{"compound": "CsCN", "space_group": "R3m", "method": "r²SCAN", "formation energy from the elements [eV per atom]": -0.38, "lab value": "CsCN (Pm-3m): formation enthalpy = -27 kcal/mol, or -0.39 eV/atom (298 K)"}
{"compound": "Th2Fe8Co9", "space_group": "R-3m, No. 166", "method": "r²SCAN", "formation energy from the elements [eV per atom]": -0.07}
{"compound": "platinum(IV) iodide (PtI4)", "space_group": "Fdd2, No. 43", "method": "r2SCAN+rVV10", "density [g/cm^3]": 6.97, "decomposition energy (negative if stable) [meV/atom]": 118, "cohesive energy (E_coh) [eV per atom]": 2.44, "density of states at the Fermi level [per eV per atom]": 0.78, "lab value": "PtI4 (I41/a): density = 6.064 g/cm³; PtI4 (phase not stated): cohesive energy = 2.22 eV per atom (heats of formation)"}
{"compound": "MnV3O5", "space_group": "P-1", "method": "r2SCAN+U", "highest magnetic moment on any atom [μ_B]": 3.95, "J_s [T]": 0.24, "energy gain of the FM state over the most stable alternative spin configuration [meV per magnetic atom]": -104.1}
{"compound": "stannite Ag2CdGeSe4", "method": "r2SCAN+rVV10", "formation energy from the elements [eV per atom]": -0.34}
{"compound": "zinc cyanamide (ZnCN2)", "space_group": "P63/mmc, No. 194", "method": "r²SCAN", "formation energy from the elements [eV per atom]": -0.09}
{"compound": "NaCa3TiO5", "space_group": "C2/m", "method": "r²SCAN", "formation energy from the elements [eV per atom]": -2.97}
{"compound": "wurtzite-derived BeCN2", "method": "DD-RSH-CAM", "computed VBM–CBM gap [eV]": 7.76}
{"compound": "SiCH6Br2", "space_group": "Cm, No. 8", "method": "r2SCAN+D4", "computed VBM–CBM gap [eV]": 5.25}
{"compound": "Sc2BrCl2", "space_group": "C2/m, No. 12", "method": "r2SCAN+rVV10", "density [g/cm^3]": 3.43, "decomposition energy (negative if stable) [meV/atom]": 21, "cohesive energy (E_coh) [eV per atom]": 4.42}
{"compound": "Ca2VO4", "space_group": "P21/c, No. 14", "method": "r2SCAN+U", "density [g/cm^3]": 3.50, "decomposition energy (negative if stable) [meV/atom]": 46}
{"compound": "EuRhAs", "space_group": "I41md, No. 109", "method": "r²SCAN", "shear modulus μ [GPa]": 32, "E-modulus [GPa]": 87}